Computed values

NaAgTl2S2Se2 in No. 5 by r2SCAN -> formation energy -0.47 eV/atom
ZnIn2SnO6 in No. 146, +2.4% uniaxial strain along [0001] by PBEsol -> cell volume per atom 12.2 A^3/atom
vanadium aluminum carbide MAX phase in No. 194, +4.5% uniaxial strain along [1-100], other dimensions held by optB88-vdW -> calculated band gap E_g 0.00 eV; vs experiment: unstrained V2AlC (MAX phase, P63/mmc): band gap 0 eV (a metal, no gap)
GaIn4P2As3 in I-4m2 by PET-MAD-S 1.6 (machine-learned potential) (remark: without LO-TO splitting) -> highest-frequency Γ mode without LO–TO splitting 329 1/cm
GeSi7 in I-42m, +1% biaxial strain in the (001) plane by GFN1-xTB (tight binding) -> cell volume per atom 22.5 A^3/atom
M'-lutetium tantalate by r2SCAN -> calculated band gap E_g 4.63 eV
MnCo2Ge in No. 225, -1.5% biaxial strain in the (001) plane by HSE06 -> cell volume per atom 11.5 A^3/atom
InAl3As4 in No. 139 by r2SCAN -> lattice parameter along the a axis 5.393 Å, lattice parameter c 10.75 Å, crystal density 5.261 g/cm³, average nearest-neighbour interatomic distance 2.635 Å
Lu2Rh2Sb in Immm by optB88-vdW -> formation energy -0.87 eV/atom
MgCd5S2Te4 in P3m1 by PBEsol -> G_H 13.69 GPa, Young's modulus (Voigt–Reuss–Hill average) 37.24 GPa, elastic tensor component C11 63.10 GPa, elastic tensor component C12 36.50 GPa, elastic tensor component C13 31.98 GPa
SrH2PbO2BrCl in No. 8, +3% uniaxial strain along [100] by r2SCAN+SOC -> calculated smallest direct gap 3.412 eV
Sc3Ga in No. 221 by HSE06 -> cell volume per atom 21.4 A^3/atom
CdMn2TiO6 in No. 146 by LDA -> magnetization M 0.80 μB per atom
TaNbSi in No. 69 by HSE06 -> DOS within ~0.2 eV of E_F 0.423 states/eV per atom, G_H 109.9 GPa, Young's modulus (Voigt–Reuss–Hill average) 282.7 GPa, Poisson's ratio (Hill) 0.286, polycrystalline P-wave velocity 5.942 km/s, S-wave velocity of the polycrystalline material 3.250 km/s
InSnSb in P63mc, -2.4% uniaxial strain along [0001] by r2SCAN+D3(BJ) (remark: doubtful) -> DOS within ~0.2 eV of E_F 0.362 states/eV per atom
HfAlC2 in P4/mmm by HISS -> B_0 205 GPa